{"compound": "Nb3WV2C6", "space_group": "Pm", "system": "Ta substituting for Nb (site 3 of 3), 1 in 6", "method": "r²SCAN", "electronic DOS in a window of about ±0.4 eV centered on the Fermi energy [states/eV per atom]": 0.421}
{"compound": "trigonal Mg₃HfCo₈", "space_group": "P3m1", "system": "Ir replacing Co (site 2 of 4), 1/24 substitution", "method": "N12", "electronic DOS in a window of about ±0.4 eV centered on the Fermi energy [states/eV per atom]": 1.217, "spin polarization around the Fermi energy [%]": -37.34, "total spin moment per cell [μB]": 21.87, "largest on-site spin moment [μB]": 1.149}
{"compound": "cubic V₃W₅", "space_group": "Im-3m", "method": "r²SCAN", "electronic DOS in a window of about ±0.4 eV centered on the Fermi energy [states/eV per atom]": 0.625}
{"compound": "In9Sn2Bi", "space_group": "P4/mmm", "system": "neutral In vacancy (site 1 of 4), 24-atom cell", "method": "r²SCAN", "electronic DOS in a window of about ±0.4 eV centered on the Fermi energy [states/eV per atom]": 0.519}
{"compound": "Hf3Zr4N7", "space_group": "R3", "system": "Cl substituting for N (site 2 of 3), 1 in 14", "method": "HSE06", "electronic DOS in a window of about ±0.4 eV centered on the Fermi energy [states/eV per atom]": 0.289}
{"compound": "cubic WRh₇", "space_group": "Fm-3m", "system": "neutral W-on-Rh antisite defect (next to 12 Rh), cell size N_atoms = 32", "method": "HSE06", "electronic DOS in a window of about ±0.4 eV centered on the Fermi energy [states/eV per atom]": 0.564}
{"compound": "ZrAgZn2", "space_group": "P4/mmm", "system": "Al substituting for Zn, 1 in 16", "method": "HSE06", "electronic DOS in a window of about ±0.4 eV centered on the Fermi energy [states/eV per atom]": 0.443}
{"compound": "tetragonal CaScTiPt₂", "space_group": "I-4m2", "system": "Ta replacing Sc, 1/5 substitution", "method": "PBEsol", "electronic DOS in a window of about ±0.4 eV centered on the Fermi energy [states/eV per atom]": 0.724}
{"compound": "orthorhombic La₃Cu₄P₄", "space_group": "Immm", "method": "r²SCAN", "electronic DOS in a window of about ±0.4 eV centered on the Fermi energy [states/eV per atom]": 0.366}
{"compound": "monoclinic Ti₃NbCo₈", "space_group": "Cm", "system": "Ag replacing Ti (next to 12 Co and 4 Ti), 1/9 substitution", "method": "r²SCAN", "electronic DOS in a window of about ±0.4 eV centered on the Fermi energy [states/eV per atom]": 1.315}
{"compound": "tetragonal V₂CuAl", "space_group": "P4/mmm", "method": "BEEF-vdW", "electronic DOS in a window of about ±0.4 eV centered on the Fermi energy [states/eV per atom]": 0.890}
{"compound": "trigonal In₃AlAsSb₃", "space_group": "P3m1", "method": "r2SCAN+SOC", "electronic DOS in a window of about ±0.4 eV centered on the Fermi energy [states/eV per atom]": 0.043}
{"compound": "trigonal Sr₂AuIn₆", "space_group": "P-3m1", "system": "Sn replacing In, 1/36 substitution", "method": "v2-sregTM", "electronic DOS in a window of about ±0.4 eV centered on the Fermi energy [states/eV per atom]": 0.501}
{"compound": "hexagonal Zr₅CdPb₃", "space_group": "P6₃/mcm", "system": "neutral vacancy on the Cd sublattice, cell size N_atoms = 36", "method": "r²SCAN", "electronic DOS in a window of about ±0.4 eV centered on the Fermi energy [states/eV per atom]": 0.737}
{"compound": "tetragonal Cs₂IrClBr₅", "space_group": "I4mm", "system": "neutral Cl-on-Br antisite defect (site 2 of 2), cell size N_atoms = 36", "method": "PBEsol", "electronic DOS in a window of about ±0.4 eV centered on the Fermi energy [states/eV per atom]": 0.678, "spin polarization around the Fermi energy [%]": -28.50, "total spin moment per cell [μB]": 3.951, "largest on-site spin moment [μB]": 0.524}
{"compound": "tetragonal ScRhPt₂", "space_group": "P4/mmm", "system": "neutral Pt-on-Sc antisite defect, cell size N_atoms = 32", "method": "HSE06", "electronic DOS in a window of about ±0.4 eV centered on the Fermi energy [states/eV per atom]": 0.656}
{"compound": "orthorhombic MnAl₆", "system": "Sb replacing Al (site 1 of 3), 1/24 substitution", "method": "r2SCAN+rVV10", "electronic DOS in a window of about ±0.4 eV centered on the Fermi energy [states/eV per atom]": 0.282}
{"compound": "orthorhombic Sr₂Pd₃AlSi₄", "space_group": "C222", "system": "Ag replacing Pd (5-fold site), 1/9 substitution", "method": "PBEsol", "electronic DOS in a window of about ±0.4 eV centered on the Fermi energy [states/eV per atom]": 0.373}
{"compound": "cubic Laves phase TaCr₂", "system": "Au replacing Cr, 1/16 substitution", "method": "HSE03", "electronic DOS in a window of about ±0.4 eV centered on the Fermi energy [states/eV per atom]": 0.672}
{"compound": "tetragonal CoSn₂", "space_group": "I4/mcm", "method": "TM", "electronic DOS in a window of about ±0.4 eV centered on the Fermi energy [states/eV per atom]": 0.549}
{"compound": "Ba3Mg2Zn", "space_group": "P4/mmm", "system": "neutral Ba-on-Mg antisite, 24-atom cell", "method": "r²SCAN", "electronic DOS in a window of about ±0.4 eV centered on the Fermi energy [states/eV per atom]": 0.908}
{"compound": "ZnGaSnSb3", "space_group": "Imm2", "system": "neutral Sb vacancy (next to 2 Sn and 2 Zn), 30-atom cell", "method": "HSEsol", "electronic DOS in a window of about ±0.4 eV centered on the Fermi energy [states/eV per atom]": 0.153}
{"compound": "cubic NaTi₂O₄", "space_group": "Fd-3m", "method": "GFN1-xTB (tight binding)", "electronic DOS in a window of about ±0.4 eV centered on the Fermi energy [states/eV per atom]": 0.720}
{"compound": "monoclinic CdCu₁₁As₄S₁₂Se₄", "space_group": "Cm", "method": "N12", "electronic DOS in a window of about ±0.4 eV centered on the Fermi energy [states/eV per atom]": 0.300}